Calculated properties

Q: What does r2SCAN+rVV10 give for a-Si0.54Al0.34P0.12Ox (remark: a learned potential made the glass)?
A: The density is 2.410 g/cm³, the Young's modulus is 75.6 GPa, the mean coordination of the cations is 4.06, the mean bond length is 1.660 Å and the formation energy is -2.95 eV/atom.

Q: What does r2SCAN with HSE06's shift give for a-Ge–As–Se (34 at.% Ge, 15 at.% As and 51 at.% Se) (remark: a learned potential made the glass; this method failed a lab check: Tauc gap, between like materials)?
A: The calculated Tauc gap is 1.17 eV.

Q: What does r2SCAN+rVV10 give for a-Ta0.52Ge0.26Ti0.22Ox (remark: a learned potential made the glass)?
A: The density is 6.022 g/cm³, the Young's modulus is 87.2 GPa, the mean coordination of the cations is 5.20, the mean bond length is 1.902 Å and the formation energy is -2.76 eV/atom.

Task: estimate the r2SCAN+rVV10 result for a-B0.53Ca0.31Si0.16Ox (remark: a learned potential made the glass).
Answer: density 2.507 g/cm³, Young's modulus 58.9 GPa, mean coordination of the cations 4.31, mean bond length 1.891 Å and formation energy -2.89 eV/atom

Task: estimate the r2SCAN with HSE06's shift result for a-Al-Y-O-N (cation ratio Al:Y = 93:7, N/(N+O) = 0.28) (remark: a learned potential made the glass).
Answer: calculated Tauc gap 4.56 eV and refractive index at 633 nm 1.827

Task: estimate the r2SCAN with HSE06's shift result for a-Ga–Ge–Te–S (18 at.% Ga, 9 at.% Ge, 66 at.% Te and 7 at.% S) (remark: a learned potential made the glass).
Answer: refractive index at 1550 nm 3.807

Task: estimate the r2SCAN+rVV10 result for amorphous Zr36Hf35Al29 oxide (remark: a learned potential made the glass).
Answer: density 6.529 g/cm³, Young's modulus 147 GPa, mean coordination of the cations 5.98, mean bond length 2.052 Å and formation energy -3.57 eV/atom

Task: estimate the a learned potential result for amorphous Si59Al41 oxide.
Answer: density 2.417 g/cm³, number density 72.20 atoms/nm³ and mean coordination of the cations 4.10

Task: estimate the r2SCAN with HSE06's shift result for a-Al0.45Si0.28Sr0.27Ox (remark: a learned potential made the glass).
Answer: calculated Tauc gap 5.70 eV and refractive index at 633 nm 1.622

Task: estimate the DFT-r2SCAN result for amorphous Hf91La9 oxynitride with 23% N (remark: a learned potential made the glass).
Answer: static dielectric constant 24.3

Q: What does r2SCAN+rVV10 give for a-Sn0.66Mg0.25Si0.09Ox (remark: a learned potential made the glass)?
A: The density is 5.572 g/cm³, the Young's modulus is 117 GPa, the mean coordination of the cations is 5.47, the mean bond length is 2.033 Å and the formation energy is -2.09 eV/atom.

Task: estimate the r2SCAN with HSE06's shift result for a-Y0.58Ta0.42Ox (remark: a learned potential made the glass).
Answer: calculated Tauc gap 5.06 eV and refractive index at 633 nm 2.042

Q: What does DFT-r2SCAN give for a-B-Al-Si-O-N (cation ratio B:Al:Si = 53:31:16, N/(N+O) = 0.16) (remark: a learned potential made the glass)?
A: The static dielectric constant is 5.67.

Q: What does DFT-HSE06 give for amorphous Si18Sb7Se75 (remark: a learned potential made the glass)?
A: The calculated gap without tail states is 2.46 eV.

Task: estimate the r2SCAN with HSE06's shift result for a-Hf-Sr-O-N (cation ratio Hf:Sr = 88:12, N/(N+O) = 0.41) (remark: a learned potential made the glass).
Answer: calculated Tauc gap 3.41 eV and refractive index at 633 nm 2.343

Task: estimate the r2SCAN with HSE06's shift result for a-Ge–Sb–Te–Se (37 at.% Ge, 5 at.% Sb, 28 at.% Te and 30 at.% Se) (remark: a learned potential made the glass).
Answer: refractive index at 1550 nm 3.661

Task: estimate the r2SCAN with HSE06's shift result for amorphous germanium-selenium-sulfur (50 at.% Ge, 30 at.% Se and 20 at.% S) (remark: a learned potential made the glass; this method failed a lab check: Tauc gap, between like materials).
Answer: calculated Tauc gap 0.936 eV

Q: What does r2SCAN+rVV10 give for a-Ta0.5Zr0.5Ox (remark: a learned potential made the glass)?
A: The density is 6.939 g/cm³, the Young's modulus is 116 GPa, the mean coordination of the cations is 6.24, the mean bond length is 2.063 Å and the formation energy is -3.33 eV/atom.

Task: estimate the r2SCAN+rVV10 result for amorphous Ge37Se37Te26 (remark: a learned potential made the glass).
Answer: density 4.820 g/cm³, Young's modulus 22.9 GPa, mean coordination 2.73, mean bond length 2.501 Å and formation energy -0.0893 eV/atom

Task: estimate the DFT-r2SCAN result for a-Si-Al-O-N (cation ratio Si:Al = 73:27, N/(N+O) = 0.44) (remark: a learned potential made the glass).
Answer: static dielectric constant 7.45

Task: estimate the DFT-r2SCAN result for a-Si-Mg-O-N (cation ratio Si:Mg = 76:24, N/(N+O) = 0.32) (remark: a learned potential made the glass).
Answer: calculated gap with tail states 3.48 eV

Q: What does r2SCAN with HSE06's shift give for a-Ge–S (28 at.% Ge and 72 at.% S) (remark: a learned potential made the glass)?
A: The refractive index at 1550 nm is 2.013.

Task: estimate the r2SCAN+rVV10 result for a-B4H (density 1.372 g/cm³) (remark: a learned potential made the glass).
Answer: Young's modulus 87.5 GPa, mean coordination 5.83, mean bond length 1.787 Å, formation energy 0.197 eV/atom and pressure -2.2 GPa

Task: estimate the DFT-r2SCAN result for amorphous As23Ge19Se58 (remark: a learned potential made the glass).
Answer: static dielectric constant 9.93